* diindium sulfide (space group R3̄m, rhombohedral): PBEsol DOS within ~0.2 eV of EF 0.343 states/eV per atom